Simulation summary

## CH3CCH adsorbed on Ru/Si-terminated CsCl-type RuSi(110)
r²SCAN+rVV10//rev-vdW-DF2 results
remark: the same calculation in rev-vdW-DF2 missed its lab check on binding energies
free energy of adsorption with harmonic vibrational contributions at 200 °C and 10 Pa: -0.56 eV
free energy of adsorption with harmonic vibrational contributions at 300 °C and 10 Pa: -0.29 eV
free energy of adsorption with harmonic vibrational contributions at 400 °C and 10 Pa: -0.02 eV

## interstitial H at the Σ5 (210)[001] symmetric tilt grain boundary in CsCl-type NiAl, one solute atom per 0.73 nm²
RPBE results
remark: not checked against measurements
segregation energy of the most favorable segregation site, with respect to an interstitial site in bulk NiAl (negative for binding): -0.62 eV

## amorphous Si4O5N2 network, one CO molecule, most stable location in one simulation box, center-to-nearest-atom distance in undisturbed glass: 2.68 Å, shortest contact: C···O 2.64 Å
r²SCAN+rVV10 results
remark: not checked against measurements; a learned potential made the glass; for the intact gas, which may also react with the glass
incorporation energy relative to the isolated gas species (negative if bound): -0.19 eV
zero-point vibrational energy (ZPVE) correction to the solution energy: 0.05 eV

## Nb-on-W substitutional defect in unsupported monolayer 2H-WS2 subjected to 2% equibiaxial compression
r²SCAN+rVV10 results
remark: depends on the cell's size; a carrier spreads over the cell; such values missed their lab check
(0/-) level relative to the valence band maximum: 0.50 eV
(0/-) level's depth below the conduction band minimum: 1.60 eV
Fermi-level position of the 0/-1 charge-state transition, with the vacuum level as zero: -5.36 eV

## elementary step CpH* → (Cp)* + H* on the Si termination of CoSi2(111)
rev-vdW-DF2 results
remark: not checked against measurements
surface reaction energy ΔE, each adsorbate in its own cell: 0.12 eV

## bare TiN(100), reaction ethanedithiol → C2H5S2* + H* (by S-H scission, on the surface's metal atoms; ethanedithiol = 1,2-ethanedithiol), 1.16 nm² cell, gas at 10 Pa
transition-state theory on optB88-vdW//r²SCAN+rVV10 results
remark: r2SCAN+rVV10 missed its lab check on sticking probabilities; a structure isn't fully relaxed; with estimated vibrations
log10 of the backward rate constant (s⁻¹) at 250 °C: 4.4
log10 of the reactive sticking coefficient at 250 °C: -0.1

## α-cristobalite SiO2(101) with 4.9 single silanols per nm², etch step (*NH)(*O)2SiF + HF(g) + HF(g) → (*O)2SiF2···*NH2 + HF(g) (HF adding across the Si-N back bond, with a second HF as the proton's relay; NH in place of one of the site's O neighbours), 1.63 nm² cell
transition-state theory on ωB97M-V//r²SCAN+rVV10 with a CCSD(T) cluster correction results
remark: r2SCAN+rVV10 missed its lab check on barriers; the products lie above the transition state
log10 of the rate constant (s⁻¹) from the adsorbed state at 25 °C: 0.4
log10 of the rate constant (s⁻¹) from the adsorbed state at 250 °C: 5.3
log10 of the rate constant (s⁻¹) from the adsorbed state at 600 °C: 7.8

## gaseous TiCl3(OCH2CF3), name: trichloro(2,2,2-trifluoroethoxo)titanium
ωB97M-V//ωB97X-D3(BJ) results
Ti 3d contribution to the orbital occupied by the extra electron at the optimized anion geometry: 74 %
Cl 3p contribution to the orbital occupied by the extra electron at the optimized anion geometry: 15 %
fraction of the excess-electron orbital not spanned by the occupied free-atom shells at the anion equilibrium geometry: 9 %
rms radius of the added electron's orbital at the anion equilibrium geometry: 1.3 angstrom

## an adlayer of TiCp on Al-terminated γ-TiAl(110), 1.83 nm² cell
optB88-vdW//rev-vdW-DF2 results
remark: not checked against measurements; the program warned about an electronic state
E_form per adsorbate (mean, 4.4 nm⁻², reference states Ti(s), CH4(g), H2(g)): 4.27 eV

## surface reaction CH3O(ads) → HCHO(ads) + H(ads) on the Mo/N-terminated (001) plane of β-Mo2N
rev-vdW-DF2 results
remark: not checked against measurements
surface reaction energy ΔE, each adsorbate in its own cell: -0.41 eV

## Ca-Zr co-doped wurtzite AlN with 16.7% Ca and 16.7% Zr on the cation sites, (0001) epitaxial film, -2% biaxial strain, alloy modeled by one Al32Ca8Zr8N48 SQS
LDA results
remark: the same calculation in r2SCAN+rVV10 missed its lab check
high-frequency dielectric constant perpendicular to the c axis: 5.57
optical dielectric constant along the c-axis: 5.74

## gas-phase ligand exchange Ti(N(CH3)2)4 + AlH3 → TiH(N(CH3)2)3 + AlH2(N(CH3)2)
PW6B95-D3(BJ)//ωB97X-D3(BJ) results
remark: not checked against measurements
ΔH of reaction at 298 K: -5.1 kJ/mol